{"formula": "orthorhombic Ba₂ZnZrS₅", "sg": "Cmc2₁", "case": "hole carriers", "xc": "r2SCAN+SOC", "remark": "The undoped crystal's own electrons and holes change the coefficient by 10 μV/K or more up to 10¹⁸ per cm³ at 900 K, and the second set's often at heavier doping and lower temperature too. Those values hang on the gap, and on giving electrons and holes the same relaxation time. r2SCAN usually makes a gap too narrow. HSE06 gives these bands a gap of 1.78 eV", "(S²σ/τ)_max at T = 600 K [×10¹⁰ W/(m K² s)]": 16}
{"formula": "TaW", "sg": "P4/nmm", "xc": "DFT-r2SCAN", "energy of the lowest plasmon mode [eV]": 22.92, "spectral width of the hyperbolic regime [eV]": 0.00}
{"formula": "KU2Se6", "sg": "Immm", "xc": "r2SCAN+rVV10", "VLT (10 nm film) [%]": 55}
{"formula": "rhombohedral Ag₆ReBr₁₂", "sg": "R-3", "xc": "DFT-r2SCAN", "Curie temperature TC [K]": 140, "TMF [K]": 186, "Weiss constant θ [K]": 186, "spin-wave bandwidth [meV]": 124}
{"formula": "monoclinic Y₃BiO₃", "sg": "C2/m", "case": "point defect F_O, Wyckoff position 4i (0.31, 0, 0.59), at the chemical potential limit that most favours the defect", "xc": "r2SCAN with HSE06 band edges", "remark": "further charges may be stable", "defect formation energy at mid-gap [eV]": 0.53}
{"formula": "tetragonal DyNbO₄", "case": "point defect Oᵢ, growth conditions most conducive to defect formation", "xc": "r2SCAN with HSE06 band edges", "defect formation energy ΔHD,q (q = +2, EF = EV) [eV]": 1.00}
{"formula": "tetragonal Ti₆MoPd", "sg": "I4/mmm", "xc": "DFT-r2SCAN", "Weiss constant θ [K]": 39}
{"formula": "rhombohedral BaCuF₆", "sg": "R-3m", "xc": "DFT-HSE06", "theoretical energy band gap [eV]": 1.0}